First-principles data

rev-vdW-DF2 predicts that the reaction Al(N(CH3)2)(Cp)* → Al(N(CH3)2)* + (Cp)* on Al-terminated D023-ZrAl3(110) has a d(Al–C) at the transition state for the bond being cleaved of 2.78 Å, an imaginary frequency of the transition state (magnitude, rigid slab) of 58 cm⁻¹, a net QTAIM charge on the adsorbate in the transition state of -1.18 e and a zero-point energy correction to the forward activation energy of -0.04 eV.